[r2SCAN] Sc2Zr4Ir3Al in P4/mbm: frequency of the highest optical mode at q = 0 neglecting LO–TO splitting = 408 cm⁻¹, lowest optic-mode frequency ω_opt,min = 45 cm⁻¹, in-phase vibration frequency of Sc and its periodic replicas = 161 cm⁻¹
[r2SCAN] K3CuMo2O8 in P2_1/c: net magnetic moment μ = 0.00 Bohr magnetons per atom